DFT results

* P4N3Cl11 (space group R3), C substituting for N, 1 in 6: PBEsol net spin magnetisation per cell 1 μB, largest on-site spin moment 0.340 μB
* ZnAl2Se4 (space group P-42m), neutral Al vacancy, 56-atom cell: LDA net spin magnetisation per cell 1 μB, largest on-site spin moment 0.437 μB
* Al<sub>3</sub>NiFe<sub>2</sub> (space group P4/mmm), point defect Pb<sub>Al</sub> (next to 6 Al and 8 Fe), substituted fraction x = 1/12: PBEsol (remark: doubtful) net spin magnetisation per cell 1.695 μB
* post-perovskite CoNaF<sub>3</sub>, point defect Cl<sub>F</sub> (site 1 of 2), substituted fraction x = 1/18: r²SCAN (remark: doubtful: the cell isn't fully relaxed) net spin magnetisation per cell 18 μB, largest on-site spin moment 2.695 μB
* HfBaAs<sub>2</sub>O<sub>8</sub> (space group C2/m), point defect N<sub>O</sub> (site 2 of 3), substituted fraction x = 1/24: PBEsol net spin magnetisation per cell 1 μB
* Na2LiIrCl6 (space group R3), neutral Na interstitial, 40-atom cell: optB86b-vdW+U net spin magnetisation per cell 0.996 μB, largest on-site spin moment 0.213 μB
* layered RhLiO<sub>2</sub> (space group R-3m), point defect Mg<sub>Li</sub>, substituted fraction x = 1/13: PBEsol (remark: doubtful: the moment doesn't fit the electron count, so bands are partly filled on this k-mesh) net spin magnetisation per cell 0.682 μB, largest on-site spin moment 0.045 μB
* V<sub>3</sub>Ba<sub>2</sub>O<sub>9</sub> (space group P2<sub>1</sub>), point defect Ta<sub>V</sub> (site 2 of 3), substituted fraction x = 1/6: PBEsol net spin magnetisation per cell 2 μB, largest on-site spin moment 0.702 μB
* palmierite-type strontium orthovanadate, point defect Al<sub>V</sub>, 12.5% Al doping: r2SCAN+D3(BJ)-ATM net spin magnetisation per cell 2 μB
* Ge<sub>11</sub>Si<sub>5</sub> (space group Cm), neutral point defect Vac<sub>Si</sub> (site 3 of 5), 48-atom supercell: LDA (remark: doubtful) net spin magnetisation per cell 0.000 μB
* Zn<sub>4</sub>Cd<sub>3</sub>S<sub>3</sub>Te<sub>4</sub> (space group R3m), point defect Bi<sub>Te</sub> (next to 1 Cd and 3 Zn), substituted fraction x = 1/12: WC (remark: doubtful) net spin magnetisation per cell 0.062 μB, largest on-site spin moment 0.011 μB
* titanium orthosilicate (space group F-43m), point defect Nb<sub>Ti</sub>, substituted fraction x = 1/4: WC net spin magnetisation per cell 1 μB, largest on-site spin moment 0.492 μB